Simulation summary

Measurements on LaTiO3 (orthorhombic perovskite, Pbnm, Pnma) find a band gap of 0.2 eV. When LaTiO3 (lanthanum titanium trioxide) [R-3c] is calculated with HSE06, the calculated band gap is 1.91 eV.
When Pd2MnAl [P4/mmm] is calculated with r2SCAN, the quadrupole coupling size (Mn) is 18.3 MHz, the highest NQR line (Mn) is 5.49 MHz, the field gradient Vzz (Al) is -0.39 ×10²¹ V/m², the field gradient's asymmetry (Al) is 0.00, the quadrupole coupling size (Al) is 1.39 MHz and the highest NQR line (Al) is 0.417 MHz.
When C2H4LiO5P [P21/c] is calculated with r2SCAN+rVV10, the elastic constant (C11) is 53.9 GPa, the elastic constant (C12) is 15.7 GPa, the elastic constant (C13) is 31.1 GPa, the elastic constant (C22) is 52.0 GPa, the elastic constant (C23) is 25.6 GPa and the elastic constant (C33) is 55.6 GPa.
We ran r2SCAN on Rb2PbPu3O12 [R-3m] and found that its nearest neighbours (Pu–O) is 1.82 Å, its nearest neighbours (Pb–O) is 2.80 Å and its nearest neighbours (Rb–O) is 2.84 Å.
We ran r2SCAN on Sr2Au3InGe4 [P-4m2] and found that its states at Fermi level with spin-orbit coupling is 0.25 per eV per atom.
We ran r2SCAN on CaP2O6 (calcium metaphosphate) [P21/c] and found that its bulk modulus is 56 GPa.
When SrGa2Te4 [I4/m] is calculated with r2SCAN+rVV10, the mean Bader basin volume (Sr) is 24.1 Å³, the mean Bader basin volume (Ga) is 16.7 Å³ and the mean Bader basin volume (Te) is 44.4 Å³.
We ran r2SCAN on Y2Ti2O5S2 (YTOS) [I4/mmm] and found that its field gradient Vzz (Y) is 2.75 ×10²¹ V/m², its field gradient's asymmetry (Y) is 0.00, its field gradient Vzz (Ti) is 2.88 ×10²¹ V/m², its field gradient's asymmetry (Ti) is 0.00, its quadrupole coupling size (Ti) is 17.2 MHz and its highest NQR line (Ti) is 3.69 MHz.
When YHfIn6 [P4/mmm] is calculated with r2SCAN, the mean interband ε2 from 800 to 2500 nm is 43.
We ran r2SCAN+U shifted to the HSE06 gap on Co5O8 [C2] and found that its refractive index at long wavelengths is 2.74, its electronic permittivity is 7.50, its refractive index at 589 nm is 3.47, its birefringence at long wavelengths is 0.166, its birefringence at 589 nm is 0.610 and its onset of direct absorption at 1 per μm is 2.11 eV.
We ran r2SCAN + spin-orbit coupling on BaZnH4 [I41/amd] and found that its valence spin splitting is 0.00 meV, its valence spin splitting coefficient α is 0.00 eV Å, its conduction spin splitting is 0.00 meV and its conduction spin splitting coefficient α is 0.00 eV Å.
We ran r2SCAN on Ba5SrPd4 [C2/m] and found that its elastic constant (C44) is 11.3 GPa, its elastic constant (C55) is 8.1 GPa, its elastic constant (C66) is 9.3 GPa, its elastic constant (C15) is 2.5 GPa, its elastic constant (C25) is -1.4 GPa and its elastic constant (C35) is -2.7 GPa.
When Fr3TeF8 [I-42m] is calculated with HSE06, the calculated band gap is 1.39 eV.
We ran r2SCAN on La2Cu2Al [Immm] and found that its elastic constant (C11) is 99.3 GPa, its elastic constant (C12) is 52.8 GPa, its elastic constant (C13) is 64.8 GPa, its elastic constant (C22) is 62.1 GPa, its elastic constant (C23) is 40.0 GPa and its elastic constant (C33) is 67.9 GPa.
When Cs3Pb2CuF9 [C2/m] is calculated with r2SCAN shifted to the HSE06 gap, the refractive index at 589 nm (along b) is 1.64, the refractive index at 589 nm (at 26° from c) is 1.65 and the refractive index at 589 nm (at 27° from a) is 1.66.
When C18H24CuN6O10 [P-1] is calculated with r2SCAN+rVV10 shifted to the HSE06 gap, the onset of direct absorption at 1 per μm is 5.15 eV, the calculated onset above band gap is 1.39 eV, the onset of direct absorption at 10 per μm is 5.64 eV, the direct absorption at 589 nm is 0.00 per μm and the efficiency of an ideal solar cell 0.5 μm thick by direct absorption is 0.0 %.
When ScHfPd3 [C2/m] is calculated with r2SCAN, the electrons per atom (filled shells, Sc 3d) is 1.7, the band centre from the Fermi level (filled shells, Sc 3d) is -2.37 eV, the electrons per atom (filled shells, Hf 5d) is 2.9, the band centre from the Fermi level (filled shells, Hf 5d) is -2.95 eV, the electrons per atom (filled shells, Pd 4d) is 9.2 and the band centre from the Fermi level (filled shells, Pd 4d) is -3.57 eV.
We ran r2SCAN on Ca2IrPd3Si4 [P-4m2] and found that its reflectance (450 nm) is 50 %, its reflectance (550 nm) is 61 %, its reflectance (633 nm) is 62 % and its reflectance (650 nm) is 63 %.
When RbSc(CO3)2 [C2/c] is calculated with r2SCAN, the mean Bader charge (Rb) is 0.89 e, the mean Bader charge (Sc) is 2.22 e, the mean Bader charge (C) is 2.39 e and the mean Bader charge (O) is -1.32 e.
We ran HSE06 on CsCuAuS2 [Cmme] and found that its sizes of the largest moments within atomic spheres (Cu) is 0.32 μB and its sizes of the largest moments within atomic spheres (S) is 0.16 μB.
We ran HSE06 on Cs2TlSc3F12 [R-3m] and found that its calculated band gap is 6.56 eV.
When Fe4NiPd15 [P4/mmm] is calculated with r2SCAN, the states at the Fermi level per eV per atom of its element (Fe 3d) is 0.39, the states at the Fermi level per eV per atom of its element (Ni 3d) is 1.44 and the states at the Fermi level per eV per atom of its element (Pd 4d) is 0.53.
We ran HSE06 on Tl3Np2TiS6 [C2/m] and found that its calculated band gap is 1.21 eV.
When Y3Mg3N [Fd-3m] is calculated with r2SCAN, the volume is 22.5 Å³/atom.